Relaxed structures from a DFT study of the reaction O-H* + TiCl4 → O-TiCl3* + HCl (first ligand exchange) on Si0.5Ge0.5(100), with OH on each dimer's Si and H on its Ge, on alternate sides of the row

They can include metastable forms and reference structures, such as a clean host or a free molecule. Learned potentials proposed many of the starting structures, and made any amorphous part.

A slab (Cl4Ge28H24O4Si28Ti), relaxed in r2SCAN+rVV10 with the first 32 atoms held:
89
Lattice="11.0667 0 0 0 11.0667 0 0 0 27.5" pbc="T T F"
H 3.598 0.842 6.015
H 9.121 0.841 6.005
H 4.704 1.916 6.021
H 10.257 1.954 6.036
H 0.807 3.582 6.037
H 6.372 3.599 6.016
H 1.93 4.685 6.029
H 7.483 4.721 6.046
H 9.133 6.326 6.044
H 3.584 6.371 6
H 4.724 7.489 6.036
H 10.237 7.505 6.044
H 0.831 9.102 6.049
H 6.342 9.119 6.042
H 1.928 10.234 6.016
H 7.467 10.225 6.018
Ge 2.767 0 6.959
Ge 8.3 0 6.959
Si 0 2.767 6.959
Ge 5.533 2.767 6.959
Ge 2.767 5.533 6.959
Si 8.3 5.533 6.959
Si 0 8.3 6.959
Si 5.533 8.3 6.959
Si 1.383 1.383 8.343
Ge 6.917 1.383 8.343
Si 4.15 4.15 8.343
Ge 9.683 4.15 8.343
Si 1.383 6.917 8.343
Si 6.917 6.917 8.343
Ge 4.15 9.683 8.343
Ge 9.683 9.683 8.343
Si 2.726 2.811 9.674
Si 0.049 5.517 9.705
Ge 5.53 5.531 9.72
Ge 2.753 8.274 9.743
Si 8.259 8.307 9.686
Si 5.547 11.052 9.716
Ge 0.003 0.037 9.761
Ge 8.334 2.737 9.785
Ge 4.117 1.394 10.99
Ge 9.667 6.91 10.989
Si 1.374 4.137 11.133
Si 6.926 4.153 11.055
Si 1.397 9.692 11.066
Si 9.719 1.392 11.221
Ge 4.156 6.911 11.221
Ge 6.908 9.67 11.162
Si 8.261 5.552 12.338
Ge 5.534 2.78 12.388
Ge 11.057 8.317 12.393
Si 2.766 11.062 12.354
Si 0.049 2.759 12.558
Ge 2.734 5.484 12.637
Si 5.535 8.304 12.62
Ge 8.348 11.056 12.63
Si 1.458 1.296 13.821
Ge 9.629 4.228 13.796
Si 6.967 6.836 13.831
Si 4.088 9.769 13.812
Ge 6.838 1.42 13.937
Si 9.779 9.62 13.928
Ge 4.225 4.078 13.989
Ge 1.313 6.989 13.973
Si 5.003 0.423 15.116
Ge 7.794 3.322 15.134
Si 10.477 6.058 15.075
Ge 8.756 7.802 15.109
Ge 2.281 8.91 15.129
Si 0.509 10.621 15.099
Ge 3.266 2.156 15.153
Si 6.085 5.074 15.152
H 8.321 8.128 16.541
O 0.167 0.132 16.611
H 2.839 2.459 16.595
H 8.248 3.007 16.577
H 2.734 8.598 16.56
O 5.359 10.892 16.618
O 5.866 5.452 16.741
O 10.755 5.463 16.666
H 10.253 4.667 16.889
Cl 2.62 5.5 17.013
H 5.001 5.773 17.022
H 5.68 0.44 17.283
H 0.032 10.545 17.304
Cl 0.003 8.051 18.038
Ti 0.931 6.049 18.365
Cl 10.87 4.405 19.335
Cl 2.154 6.604 20.102

A slab (Cl4Ge28H24O4Si28Ti), relaxed in r2SCAN+rVV10 with the first 32 atoms held:
89
Lattice="11.0667 0 0 0 11.0667 0 0 0 27.5" pbc="T T F"
H 3.598 0.842 6.015
H 9.121 0.841 6.005
H 4.704 1.916 6.021
H 10.257 1.954 6.036
H 0.807 3.582 6.037
H 6.372 3.599 6.016
H 1.93 4.685 6.029
H 7.483 4.721 6.046
H 9.133 6.326 6.044
H 3.584 6.371 6
H 4.724 7.489 6.036
H 10.237 7.505 6.044
H 0.831 9.102 6.049
H 6.342 9.119 6.042
H 1.928 10.234 6.016
H 7.467 10.225 6.018
Ge 2.767 0 6.959
Ge 8.3 0 6.959
Si 0 2.767 6.959
Ge 5.533 2.767 6.959
Ge 2.767 5.533 6.959
Si 8.3 5.533 6.959
Si 0 8.3 6.959
Si 5.533 8.3 6.959
Si 1.383 1.383 8.343
Ge 6.917 1.383 8.343
Si 4.15 4.15 8.343
Ge 9.683 4.15 8.343
Si 1.383 6.917 8.343
Si 6.917 6.917 8.343
Ge 4.15 9.683 8.343
Ge 9.683 9.683 8.343
Si 2.726 2.812 9.674
Si 0.049 5.518 9.704
Ge 5.53 5.53 9.719
Ge 2.754 8.274 9.743
Si 8.259 8.307 9.686
Si 5.547 11.052 9.716
Ge 0.003 0.036 9.76
Ge 8.333 2.737 9.786
Ge 4.118 1.393 10.99
Ge 9.666 6.909 10.989
Si 1.375 4.139 11.133
Si 6.925 4.154 11.056
Si 1.397 9.69 11.065
Si 9.721 1.392 11.219
Ge 4.158 6.911 11.223
Ge 6.905 9.669 11.164
Si 8.26 5.553 12.338
Ge 5.532 2.78 12.389
Ge 11.058 8.315 12.392
Si 2.768 11.059 12.352
Si 0.051 2.76 12.554
Ge 2.734 5.487 12.639
Si 5.536 8.302 12.625
Ge 8.347 11.056 12.627
Si 1.455 1.291 13.816
Ge 9.63 4.229 13.79
Si 6.971 6.838 13.839
Si 4.085 9.767 13.815
Ge 6.841 1.421 13.936
Si 9.772 9.613 13.924
Ge 4.226 4.082 13.991
Ge 1.313 6.992 13.977
Si 5.009 0.419 15.113
Ge 3.269 2.15 15.143
Ge 7.798 3.323 15.133
Si 10.482 6.051 15.076
Ge 8.764 7.797 15.122
Ge 2.275 8.918 15.136
Si 0.486 10.615 15.09
Si 6.088 5.073 15.156
O 11.046 0.006 16.598
H 2.835 2.442 16.59
H 8.253 3.007 16.575
H 8.339 8.129 16.554
H 2.726 8.61 16.568
O 5.36 10.895 16.618
O 10.768 5.432 16.652
O 5.871 5.45 16.745
H 10.211 4.678 16.893
Cl 2.631 5.499 16.977
H 5.002 5.751 17.033
H 0.646 0.291 17.229
H 5.83 0.401 17.229
Cl 0.078 7.977 18.114
Ti 0.946 5.965 18.374
Cl 10.835 4.3 19.275
Cl 2.183 6.381 20.142

A slab (Cl4Ge28H24O4Si28Ti), relaxed in r2SCAN+rVV10 with the first 32 atoms held:
89
Lattice="11.0667 0 0 0 11.0667 0 0 0 27.5" pbc="T T F"
H 3.598 0.842 6.015
H 9.121 0.841 6.005
H 4.704 1.916 6.021
H 10.257 1.954 6.036
H 0.807 3.582 6.037
H 6.372 3.599 6.016
H 1.93 4.685 6.029
H 7.483 4.721 6.046
H 9.133 6.326 6.044
H 3.584 6.371 6
H 4.724 7.489 6.036
H 10.237 7.505 6.044
H 0.831 9.102 6.049
H 6.342 9.119 6.042
H 1.928 10.234 6.016
H 7.467 10.225 6.018
Ge 2.767 0 6.959
Ge 8.3 0 6.959
Si 0 2.767 6.959
Ge 5.533 2.767 6.959
Ge 2.767 5.533 6.959
Si 8.3 5.533 6.959
Si 0 8.3 6.959
Si 5.533 8.3 6.959
Si 1.383 1.383 8.343
Ge 6.917 1.383 8.343
Si 4.15 4.15 8.343
Ge 9.683 4.15 8.343
Si 1.383 6.917 8.343
Si 6.917 6.917 8.343
Ge 4.15 9.683 8.343
Ge 9.683 9.683 8.343
Si 2.719 2.805 9.674
Si 0.046 5.511 9.704
Ge 5.544 5.527 9.722
Ge 2.757 8.277 9.74
Si 8.254 8.302 9.686
Si 5.543 11.05 9.716
Ge 0 0.051 9.759
Ge 8.337 2.741 9.788
Ge 4.105 1.383 10.991
Ge 9.654 6.894 10.988
Si 1.405 9.712 11.049
Si 1.356 4.118 11.135
Si 6.946 4.161 11.072
Si 9.725 1.407 11.232
Ge 4.17 6.913 11.211
Ge 6.905 9.668 11.161
Ge 11.04 8.346 12.334
Ge 5.527 2.777 12.36
Si 8.289 5.538 12.391
Si 2.761 11.058 12.382
Si 0.042 2.76 12.612
Ge 2.734 5.475 12.588
Si 5.542 8.299 12.629
Ge 8.342 11.065 12.614
Si 4.089 9.75 13.835
Si 1.455 1.283 13.873
Ge 6.824 1.423 13.906
Ge 4.21 4.073 13.945
Ge 9.633 4.219 13.916
Si 6.974 6.839 13.855
Ge 1.3 6.997 13.856
Si 9.781 9.627 13.893
Si 5.018 0.419 15.11
Si 6.02 5.082 15.131
Si 10.529 6.121 15.079
Ge 8.772 7.827 15.106
Ge 2.267 8.852 15.107
Si 0.506 10.561 15.116
Ge 3.292 2.161 15.154
Ge 7.726 3.311 15.156
H 8.39 8.21 16.539
H 2.643 8.451 16.544
H 2.927 2.504 16.604
H 8.074 2.904 16.596
O 5.499 5.487 16.646
O 5.402 10.912 16.615
O 0.027 5.847 16.684
O 0.145 10.825 16.701
H 0.826 6.348 16.9
H 0.01 0.663 17.006
Cl 0.03 2.947 16.979
H 5.804 0.454 17.24
H 6.169 5.738 17.29
Cl 8.56 5.558 18.175
Ti 10.557 4.596 18.39
Cl 1.145 5.713 19.343
Cl 10.051 3.303 20.093

A slab (Cl4Ge28H24O4Si28Ti), relaxed in r2SCAN+rVV10 with the first 32 atoms held:
89
Lattice="11.0667 0 0 0 11.0667 0 0 0 27.5" pbc="T T F"
H 3.598 0.842 6.015
H 9.121 0.841 6.006
H 4.704 1.916 6.021
H 10.257 1.954 6.036
H 0.807 3.582 6.037
H 6.372 3.599 6.017
H 1.93 4.685 6.029
H 7.483 4.721 6.046
H 9.133 6.326 6.044
H 3.584 6.371 6
H 4.724 7.488 6.036
H 10.237 7.505 6.044
H 0.831 9.102 6.049
H 6.342 9.119 6.042
H 1.928 10.234 6.017
H 7.467 10.225 6.018
Ge 2.767 0 6.959
Ge 8.3 0 6.959
Si 0 2.767 6.959
Ge 5.533 2.767 6.959
Ge 2.767 5.533 6.959
Si 8.3 5.533 6.959
Si 0 8.3 6.959
Si 5.533 8.3 6.959
Si 1.383 1.383 8.343
Ge 6.917 1.383 8.343
Si 4.15 4.15 8.343
Ge 9.683 4.15 8.343
Si 1.383 6.917 8.343
Si 6.917 6.917 8.343
Ge 4.15 9.683 8.343
Ge 9.683 9.683 8.343
Si 2.721 2.81 9.675
Si 0.049 5.513 9.704
Ge 5.538 5.528 9.722
Ge 2.756 8.275 9.74
Si 8.257 8.303 9.686
Si 5.542 11.053 9.716
Ge 0.002 0.044 9.76
Ge 8.336 2.74 9.786
Ge 4.107 1.391 10.993
Ge 9.66 6.897 10.987
Si 1.365 4.13 11.138
Si 6.939 4.157 11.065
Si 1.402 9.7 11.057
Si 9.727 1.406 11.224
Ge 4.157 6.907 11.215
Ge 6.904 9.669 11.157
Ge 5.531 2.78 12.374
Si 8.283 5.538 12.37
Ge 11.058 8.317 12.359
Si 2.76 11.061 12.37
Ge 8.343 0.002 12.606
Si 0.047 2.766 12.592
Ge 2.73 5.48 12.623
Si 5.533 8.3 12.615
Si 6.957 6.832 13.83
Si 4.088 9.757 13.816
Si 1.452 1.29 13.854
Ge 6.839 1.425 13.916
Ge 9.64 4.223 13.879
Ge 1.311 6.994 13.939
Si 9.777 9.627 13.877
Ge 4.221 4.077 13.974
Si 5.027 0.409 15.097
Ge 3.299 2.14 15.141
Ge 7.762 3.314 15.149
Si 6.068 5.073 15.146
Si 10.479 6.12 15.086
Ge 8.747 7.833 15.068
Ge 2.271 8.901 15.117
Si 0.484 10.582 15.091
H 8.395 8.146 16.533
H 2.934 2.437 16.602
H 8.122 2.967 16.601
H 2.671 8.579 16.562
O 5.391 10.895 16.604
O 11.052 10.884 16.635
O 5.839 5.482 16.727
O 10.738 5.848 16.772
Cl 2.599 5.601 16.94
H 4.935 5.592 17.043
H 0.361 0.575 17.095
Cl 11.04 2.94 17.065
H 5.797 0.432 17.231
H 10.148 6.369 17.332
Ti 0.942 4.653 18.09
Cl 2.203 3.488 19.47
Cl 10.889 5.778 19.64

A slab (Cl3Ge28H23O4Si28Ti), relaxed in r2SCAN+rVV10 with the first 32 atoms held:
87
Lattice="11.0667 0 0 0 11.0667 0 0 0 27.5" pbc="T T F"
H 3.598 0.842 6.015
H 9.121 0.841 6.005
H 4.704 1.916 6.021
H 10.257 1.954 6.036
H 0.807 3.582 6.037
H 6.372 3.599 6.017
H 1.93 4.685 6.029
H 7.483 4.721 6.046
H 9.133 6.326 6.044
H 3.584 6.371 6
H 4.724 7.489 6.036
H 10.237 7.505 6.044
H 0.831 9.102 6.049
H 6.342 9.119 6.042
H 1.928 10.234 6.017
H 7.467 10.225 6.018
Ge 2.767 0 6.959
Ge 8.3 0 6.959
Si 0 2.767 6.959
Ge 5.533 2.767 6.959
Ge 2.767 5.533 6.959
Si 8.3 5.533 6.959
Si 0 8.3 6.959
Si 5.533 8.3 6.959
Si 1.383 1.383 8.343
Ge 6.917 1.383 8.343
Si 4.15 4.15 8.343
Ge 9.683 4.15 8.343
Si 1.383 6.917 8.343
Si 6.917 6.917 8.343
Ge 4.15 9.683 8.343
Ge 9.683 9.683 8.343
Si 2.724 2.807 9.675
Si 0.048 5.516 9.702
Ge 5.537 5.53 9.72
Ge 2.756 8.275 9.742
Si 8.255 8.306 9.688
Si 5.545 11.052 9.717
Ge 0.002 0.042 9.759
Ge 8.334 2.738 9.787
Ge 4.115 1.388 10.995
Ge 9.662 6.903 10.986
Si 1.366 4.131 11.129
Si 6.933 4.157 11.062
Si 1.401 9.701 11.057
Si 9.718 1.393 11.224
Ge 4.168 6.916 11.218
Ge 6.903 9.671 11.167
Ge 5.535 2.777 12.382
Si 8.275 5.544 12.357
Ge 11.052 8.329 12.364
Si 2.769 11.053 12.367
Si 0.042 2.76 12.568
Ge 2.734 5.487 12.608
Si 5.538 8.305 12.637
Ge 8.34 11.061 12.632
Si 1.451 1.29 13.825
Ge 9.628 4.215 13.838
Si 6.982 6.839 13.843
Si 4.08 9.759 13.842
Ge 6.836 1.431 13.942
Ge 1.316 7 13.917
Si 9.775 9.612 13.911
Ge 4.218 4.086 13.964
Si 5.008 0.427 15.12
Ge 3.267 2.164 15.14
Si 6.053 5.095 15.141
Si 10.515 6.067 15.063
Ge 8.781 7.796 15.12
Ge 2.256 8.895 15.14
Si 0.481 10.611 15.093
Ge 7.768 3.332 15.162
H 2.842 2.492 16.584
H 8.193 2.99 16.601
O 10.92 5.601 16.619
H 8.397 8.126 16.566
H 2.657 8.526 16.575
O 5.365 10.922 16.63
O 11.05 11.034 16.61
O 5.739 5.59 16.682
H 0.373 0.746 17.021
H 4.855 5.452 17.038
H 5.868 0.423 17.22
Ti 0.505 5.044 18.137
Cl 2.685 5.42 18.103
Cl 0.105 2.879 18.313
Cl 10.621 6.148 19.764

A slab (Cl3Ge28H23O4Si28Ti), relaxed in r2SCAN+rVV10 with the first 32 atoms held:
87
Lattice="11.0667 0 0 0 11.0667 0 0 0 27.5" pbc="T T F"
H 3.598 0.842 6.015
H 9.121 0.841 6.005
H 4.704 1.916 6.021
H 10.257 1.954 6.036
H 0.807 3.582 6.037
H 6.372 3.599 6.017
H 1.93 4.685 6.029
H 7.483 4.721 6.046
H 9.133 6.326 6.044
H 3.584 6.371 6
H 4.724 7.489 6.036
H 10.237 7.505 6.044
H 0.831 9.102 6.049
H 6.342 9.119 6.042
H 1.928 10.234 6.017
H 7.467 10.225 6.018
Ge 2.767 0 6.959
Ge 8.3 0 6.959
Si 0 2.767 6.959
Ge 5.533 2.767 6.959
Ge 2.767 5.533 6.959
Si 8.3 5.533 6.959
Si 0 8.3 6.959
Si 5.533 8.3 6.959
Si 1.383 1.383 8.343
Ge 6.917 1.383 8.343
Si 4.15 4.15 8.343
Ge 9.683 4.15 8.343
Si 1.383 6.917 8.343
Si 6.917 6.917 8.343
Ge 4.15 9.683 8.343
Ge 9.683 9.683 8.343
Si 2.724 2.806 9.675
Si 0.048 5.515 9.702
Ge 5.538 5.529 9.72
Ge 2.756 8.276 9.741
Si 8.255 8.306 9.688
Si 5.545 11.052 9.716
Ge 0.001 0.043 9.759
Ge 8.334 2.739 9.787
Ge 4.115 1.389 10.995
Ge 9.661 6.902 10.986
Si 1.366 4.128 11.13
Si 6.934 4.157 11.064
Si 1.403 9.703 11.056
Si 9.717 1.394 11.225
Ge 4.168 6.916 11.216
Ge 6.903 9.671 11.166
Ge 5.536 2.776 12.383
Si 8.278 5.543 12.36
Ge 11.053 8.33 12.36
Si 2.768 11.057 12.368
Si 0.04 2.759 12.572
Ge 2.737 5.482 12.604
Si 5.539 8.306 12.635
Ge 8.337 11.064 12.632
Si 1.454 1.294 13.831
Ge 9.628 4.215 13.845
Si 6.978 6.837 13.843
Si 4.084 9.763 13.84
Ge 6.832 1.43 13.947
Ge 1.314 6.992 13.907
Si 9.777 9.617 13.907
Ge 4.218 4.083 13.965
Si 4.998 0.434 15.126
Si 6.053 5.091 15.143
Si 10.518 6.069 15.065
Ge 8.783 7.795 15.108
Ge 2.261 8.881 15.127
Si 0.5 10.605 15.086
Ge 3.26 2.172 15.152
Ge 7.769 3.331 15.166
O 0.139 0.095 16.603
H 2.839 2.508 16.591
H 8.192 2.99 16.605
O 10.923 5.643 16.628
H 8.405 8.129 16.558
H 2.654 8.52 16.568
O 5.353 10.926 16.637
O 5.741 5.574 16.689
H 4.844 5.484 17.027
H 10.838 10.537 17.234
H 5.667 0.487 17.292
Cl 2.698 5.467 18.105
Ti 0.511 5.107 18.157
Cl 0.095 2.972 18.364
Cl 10.649 6.276 19.761

A slab (Cl3Ge28H23O4Si28Ti), relaxed in r2SCAN+rVV10 with the first 32 atoms held:
87
Lattice="11.0667 0 0 0 11.0667 0 0 0 27.5" pbc="T T F"
H 3.598 0.842 6.015
H 9.121 0.841 6.005
H 4.704 1.916 6.021
H 10.257 1.954 6.036
H 0.807 3.582 6.037
H 6.372 3.599 6.017
H 1.93 4.685 6.029
H 7.483 4.721 6.046
H 9.133 6.326 6.044
H 3.584 6.371 6
H 4.724 7.489 6.036
H 10.237 7.505 6.044
H 0.831 9.102 6.049
H 6.342 9.119 6.042
H 1.928 10.234 6.017
H 7.467 10.225 6.018
Ge 2.767 0 6.959
Ge 8.3 0 6.959
Si 0 2.767 6.959
Ge 5.533 2.767 6.959
Ge 2.767 5.533 6.959
Si 8.3 5.533 6.959
Si 0 8.3 6.959
Si 5.533 8.3 6.959
Si 1.383 1.383 8.343
Ge 6.917 1.383 8.343
Si 4.15 4.15 8.343
Ge 9.683 4.15 8.343
Si 1.383 6.917 8.343
Si 6.917 6.917 8.343
Ge 4.15 9.683 8.343
Ge 9.683 9.683 8.343
Si 2.725 2.807 9.675
Si 0.048 5.516 9.704
Ge 5.537 5.529 9.72
Ge 2.756 8.275 9.741
Si 8.256 8.306 9.688
Si 5.546 11.052 9.717
Ge 0.001 0.043 9.758
Ge 8.333 2.739 9.787
Ge 4.116 1.391 10.994
Ge 9.661 6.904 10.989
Si 1.368 4.131 11.131
Si 6.932 4.156 11.064
Si 1.401 9.701 11.055
Si 9.718 1.395 11.223
Ge 4.167 6.914 11.216
Ge 6.904 9.67 11.166
Ge 5.53 2.781 12.387
Si 8.274 5.543 12.359
Ge 11.051 8.333 12.366
Si 2.769 11.054 12.362
Si 0.044 2.758 12.568
Ge 2.738 5.485 12.612
Si 5.538 8.302 12.633
Ge 8.339 11.063 12.63
Si 1.452 1.286 13.822
Ge 9.631 4.214 13.837
Si 6.976 6.835 13.846
Si 4.082 9.76 13.834
Ge 6.833 1.429 13.94
Ge 1.309 6.994 13.915
Si 9.77 9.616 13.915
Ge 4.22 4.088 13.98
Si 5.004 0.426 15.12
Ge 3.262 2.162 15.143
Si 10.506 6.066 15.067
Ge 8.775 7.797 15.115
Ge 2.261 8.889 15.13
Si 0.485 10.602 15.091
Ge 7.783 3.319 15.162
Si 6.075 5.074 15.154
H 2.826 2.477 16.587
H 8.204 2.982 16.602
O 10.891 5.634 16.636
H 8.392 8.124 16.563
H 2.674 8.53 16.566
O 5.359 10.918 16.631
O 11.041 11.034 16.606
O 5.816 5.464 16.735
H 4.944 5.779 16.995
H 0.62 0.354 17.203
H 5.858 0.422 17.221
Cl 2.728 5.426 17.975
Ti 0.565 5.837 18.209
Cl 0.243 7.923 18.791
Cl 10.724 4.433 19.624

A slab (Cl3Ge28H23O4Si28Ti), relaxed in r2SCAN+rVV10 with the first 32 atoms held:
87
Lattice="11.0667 0 0 0 11.0667 0 0 0 27.5" pbc="T T F"
H 3.598 0.842 6.015
H 9.121 0.841 6.006
H 4.704 1.916 6.021
H 10.257 1.954 6.036
H 0.807 3.582 6.037
H 6.372 3.599 6.017
H 1.93 4.685 6.029
H 7.483 4.721 6.046
H 9.133 6.326 6.044
H 3.584 6.371 6
H 4.724 7.488 6.036
H 10.237 7.505 6.044
H 0.831 9.102 6.049
H 6.342 9.119 6.042
H 1.928 10.234 6.017
H 7.467 10.225 6.018
Ge 2.767 0 6.959
Ge 8.3 0 6.959
Si 0 2.767 6.959
Ge 5.533 2.767 6.959
Ge 2.767 5.533 6.959
Si 8.3 5.533 6.959
Si 0 8.3 6.959
Si 5.533 8.3 6.959
Si 1.383 1.383 8.343
Ge 6.917 1.383 8.343
Si 4.15 4.15 8.343
Ge 9.683 4.15 8.343
Si 1.383 6.917 8.343
Si 6.917 6.917 8.343
Ge 4.15 9.683 8.343
Ge 9.683 9.683 8.343
Si 2.725 2.807 9.675
Si 0.048 5.516 9.703
Ge 5.535 5.531 9.72
Ge 2.756 8.276 9.742
Si 8.255 8.306 9.688
Si 5.545 11.051 9.716
Ge 0.002 0.04 9.759
Ge 8.334 2.739 9.786
Ge 4.113 1.387 10.994
Ge 9.661 6.903 10.989
Si 1.37 4.133 11.131
Si 6.931 4.156 11.06
Si 1.402 9.699 11.059
Si 9.719 1.394 11.221
Ge 4.166 6.917 11.219
Ge 6.901 9.668 11.167
Ge 5.532 2.778 12.378
Si 8.27 5.544 12.356
Ge 11.055 8.323 12.368
Si 2.769 11.054 12.369
Si 0.046 2.76 12.564
Ge 2.737 5.489 12.615
Si 5.535 8.305 12.638
Ge 8.339 11.061 12.624
Si 1.454 1.294 13.825
Ge 9.633 4.217 13.827
Si 6.974 6.836 13.846
Si 4.078 9.761 13.846
Ge 6.833 1.426 13.932
Ge 1.319 7.001 13.931
Si 9.777 9.619 13.903
Ge 4.222 4.083 13.967
Si 5.005 0.432 15.122
Ge 3.265 2.171 15.147
Ge 7.782 3.319 15.148
Si 6.058 5.075 15.145
Si 10.509 6.069 15.062
Ge 8.78 7.802 15.102
Ge 2.254 8.901 15.149
Si 0.477 10.617 15.093
H 2.835 2.506 16.586
H 8.208 2.96 16.583
O 10.834 5.609 16.639
H 8.401 8.129 16.554
H 2.656 8.533 16.584
O 5.369 10.925 16.631
O 11.03 11.048 16.602
O 5.592 5.482 16.677
H 0.361 0.75 17.024
H 5.816 0.452 17.24
H 6.288 5.713 17.301
Ti 10.601 5.056 18.278
Cl 0.03 2.905 18.379
Cl 8.47 5.394 18.763
Cl 0.825 6.215 19.608

A slab (Cl3Ge28H23O4Si28Ti), relaxed in r2SCAN+rVV10 with the first 32 atoms held:
87
Lattice="11.0667 0 0 0 11.0667 0 0 0 27.5" pbc="T T F"
H 3.598 0.842 6.015
H 9.121 0.841 6.005
H 4.704 1.916 6.021
H 10.257 1.954 6.036
H 0.807 3.582 6.037
H 6.372 3.599 6.017
H 1.93 4.685 6.029
H 7.483 4.721 6.046
H 9.133 6.326 6.044
H 3.584 6.371 6
H 4.724 7.489 6.036
H 10.237 7.505 6.044
H 0.831 9.102 6.049
H 6.342 9.119 6.042
H 1.928 10.234 6.017
H 7.467 10.225 6.018
Ge 2.767 0 6.959
Ge 8.3 0 6.959
Si 0 2.767 6.959
Ge 5.533 2.767 6.959
Ge 2.767 5.533 6.959
Si 8.3 5.533 6.959
Si 0 8.3 6.959
Si 5.533 8.3 6.959
Si 1.383 1.383 8.343
Ge 6.917 1.383 8.343
Si 4.15 4.15 8.343
Ge 9.683 4.15 8.343
Si 1.383 6.917 8.343
Si 6.917 6.917 8.343
Ge 4.15 9.683 8.343
Ge 9.683 9.683 8.343
Si 2.725 2.807 9.675
Si 0.049 5.516 9.703
Ge 5.537 5.529 9.72
Ge 2.756 8.274 9.741
Si 8.256 8.306 9.688
Si 5.546 11.052 9.717
Ge 0.001 0.043 9.758
Ge 8.333 2.739 9.787
Ge 4.117 1.391 10.994
Ge 9.662 6.903 10.988
Si 1.369 4.13 11.131
Si 6.931 4.156 11.065
Si 1.401 9.7 11.055
Si 9.718 1.395 11.223
Ge 4.166 6.914 11.216
Ge 6.904 9.67 11.166
Ge 5.53 2.782 12.388
Si 8.274 5.544 12.358
Ge 11.051 8.332 12.366
Si 2.768 11.055 12.361
Si 0.045 2.758 12.567
Ge 2.738 5.484 12.613
Si 5.538 8.302 12.632
Ge 8.339 11.063 12.629
Si 1.452 1.286 13.823
Ge 9.631 4.214 13.835
Si 6.976 6.835 13.845
Si 4.082 9.761 13.832
Ge 6.833 1.428 13.941
Ge 1.309 6.993 13.916
Si 9.77 9.615 13.913
Ge 4.22 4.089 13.983
Si 5.002 0.426 15.12
Ge 3.261 2.163 15.145
Si 10.505 6.065 15.067
Ge 8.775 7.797 15.115
Ge 2.261 8.888 15.129
Si 0.484 10.6 15.09
Ge 7.786 3.317 15.162
Si 6.079 5.072 15.154
H 2.825 2.476 16.588
H 8.208 2.982 16.602
O 10.888 5.629 16.635
H 8.391 8.126 16.561
H 2.674 8.534 16.567
O 5.354 10.915 16.631
O 11.042 11.027 16.606
O 5.83 5.451 16.739
H 4.996 5.861 16.99
H 0.63 0.316 17.213
H 5.844 0.422 17.226
Cl 2.743 5.467 17.929
Ti 0.578 5.837 18.199
Cl 0.234 7.917 18.792
Cl 10.782 4.411 19.621
